GGA-PBEsol run on hexagonal silver nickelate [P6₃/mmc, #194], neutral F in an interstitial position, 32 atoms/cell finished: density of states N(E) averaged over approximately EF ± 0.4 eV = 0.426 states/eV per atom, spin polarization ratio near the Fermi energy = 29.60 %, M_tot per cell = 5.652 μ_B, highest spin moment of any atom = 1.014 μ_B
GGA-PBEsol run on monoclinic MoTa₆C₇ [C2/m, #12], neutral C vacancy (site 3 of 4), 42 atoms/cell finished: density of states N(E) averaged over approximately EF ± 0.4 eV = 0.339 states/eV per atom
vdW-DF2 run on tetragonal Pd₆PtSc [P4/mmm, #123], neutral Pd-on-Pt antisite, 32 atoms/cell finished: density of states N(E) averaged over approximately EF ± 0.4 eV = 1.148 states/eV per atom
GGA-PBEsol run on trigonal MoV₂TiN₄ [P3m1, #156], Ta substitutional on Mo, site fraction 1/4 finished: density of states N(E) averaged over approximately EF ± 0.4 eV = 0.430 states/eV per atom
GGA-PBEsol run on Ba2Zn7In [C222], La substituting for Ba, 1 in 6 (remark: doubtful: it relaxed to a cell whose proportions differ from the given one's by over 8%) finished: density of states N(E) averaged over approximately EF ± 0.4 eV = 0.600 states/eV per atom
GGA-PBEsol run on tetragonal Pt₉NbSc₂ [P4/mmm, #123], Ni substitutional on Pt (site 2 of 4), site fraction 1/18 finished: density of states N(E) averaged over approximately EF ± 0.4 eV = 0.427 states/eV per atom
GGA-PBEsol run on V3Pd4 [P6/mmm] finished: density of states N(E) averaged over approximately EF ± 0.4 eV = 0.888 states/eV per atom
r²SCAN run on monoclinic BiCu₂O₄ [C2/c, #15], Se substitutional on Bi, site fraction 1/4 finished: density of states N(E) averaged over approximately EF ± 0.4 eV = 0.221 states/eV per atom, spin polarization ratio near the Fermi energy = 33.85 %, M_tot per cell = 4.887 μ_B, highest spin moment of any atom = 0.613 μ_B